Calculated properties

We ran r²SCAN on Co2WTiGe2(110) surface (#122) (remark: on (110), with the saddle 0.95 eV below the gas) and found that its activation barrier Ea for dissociative adsorption of NH3(g) calculated with the r2SCAN functional is 0.00 eV.

When TaY3N4(31-1) surface (#12) is calculated with r²SCAN (remark: on (31−1), with the saddle 0.25 eV below the gas), the activation barrier Ea for dissociative adsorption of NH3(g) calculated with the r2SCAN functional is 0.00 eV.

We ran r²SCAN on Co8Fe3TiGe4(110) surface (#221) (remark: on the TiFeCo4Ge2 side of (110), with the saddle 0.36 eV below the gas) and found that its activation barrier Ea for dissociative adsorption of NH3(g) calculated with the r2SCAN functional is 0.00 eV.

When CoLaSi2(110) surface (#63) is calculated with r²SCAN (remark: on (110), with the saddle 0.05 eV below the gas), the activation barrier Ea for dissociative adsorption of NH3(g) calculated with the r2SCAN functional is 0.00 eV.

We ran r²SCAN on Sc2CO(100) surface (#141) (remark: on (100), with the saddle 0.20 eV below the gas) and found that its activation barrier Ea for dissociative adsorption of NH3(g) calculated with the r2SCAN functional is 0.00 eV.

We ran r²SCAN on GaY4Te3(10-10) surface (#194) (remark: on (10−10), with the saddle 0.14 eV below the gas) and found that its activation barrier Ea for dissociative adsorption of NH3(g) calculated with the r2SCAN functional is 0.00 eV.

When CaLi4As2(0001) surface (#166) is calculated with r²SCAN (remark: on (0001), N next to Li, H to As and Li), the activation barrier Ea for dissociative adsorption of NH3(g) calculated with the r2SCAN functional is 0.63 eV, the kinetic barrier to dissociation of surface-bound NH3 with the r2SCAN meta-GGA is 1.22 eV and the DFT-r2SCAN transition-state energy for bond cleavage in NH3 is 0.63 eV.

When the (10-10) surface of ScAs (P63/mmc) is calculated with r²SCAN (remark: on (10−10), N next to Sc, H to As and Sc), the activation barrier Ea for dissociative adsorption of NH3(g) calculated with the r2SCAN functional is 0.23 eV, the kinetic barrier to dissociation of surface-bound NH3 with the r2SCAN meta-GGA is 1.28 eV and the DFT-r2SCAN transition-state energy for bond cleavage in NH3 is 0.23 eV.

When Ni3Zr3Sb4(110) surface (#220) is calculated with r²SCAN (remark: on (110), with the saddle 0.45 eV below the gas), the activation barrier Ea for dissociative adsorption of NH3(g) calculated with the r2SCAN functional is 0.00 eV.

We ran r²SCAN on the (01-12) surface of Sc3CSe2 (P-3m1) (remark: on (01−12), with the saddle 0.34 eV below the gas) and found that its activation barrier Ea for dissociative adsorption of NH3(g) calculated with the r2SCAN functional is 0.00 eV.

We ran r²SCAN on AlY4Te3(10-1) surface (#13) (remark: on (10−1), with the saddle 0.15 eV below the gas) and found that its activation barrier Ea for dissociative adsorption of NH3(g) calculated with the r2SCAN functional is 0.00 eV.

When the (001) surface of ScTiCN (P4/mmm) is calculated with r²SCAN (remark: on the ScN side of (001), N next to Sc, H to N and Sc), the activation barrier Ea for dissociative adsorption of NH3(g) calculated with the r2SCAN functional is 0.12 eV, the kinetic barrier to dissociation of surface-bound NH3 with the r2SCAN meta-GGA is 0.64 eV and the DFT-r2SCAN transition-state energy for bond cleavage in NH3 is 0.12 eV.

We ran r²SCAN on the (10-14) surface of ScTiC2 (R-3m) (remark: on (10−14), with the saddle 0.02 eV below the gas) and found that its activation barrier Ea for dissociative adsorption of NH3(g) calculated with the r2SCAN functional is 0.00 eV.

We ran the study of a molecule's splitting in DFT (r2SCAN, on a path from the gas that only a learned potential relaxed) on Sr2C2O(001) surface (#62) (remark: on (001)) and found that its activation barrier Ea for dissociative adsorption of NH3(g) calculated with the r2SCAN functional is 0.00 eV.

We ran r²SCAN on Ga2Y9SrS8(010) surface (#10) (remark: on the Sr2Y3GaS4 side of (010), with the saddle 0.10 eV below the gas) and found that its activation barrier Ea for dissociative adsorption of NH3(g) calculated with the r2SCAN functional is 0.00 eV.

When InCdBa2(110) surface (#225) is calculated with r²SCAN (remark: on (110), N next to Ba, H to Ba and In), the activation barrier Ea for dissociative adsorption of NH3(g) calculated with the r2SCAN functional is 0.46 eV, the kinetic barrier to dissociation of surface-bound NH3 with the r2SCAN meta-GGA is 1.06 eV, the DFT-r2SCAN transition-state energy for bond cleavage in NH3 is 0.46 eV and the final-state energy for NH3 dissociation onto adjacent sites (r2SCAN) is -0.76 eV.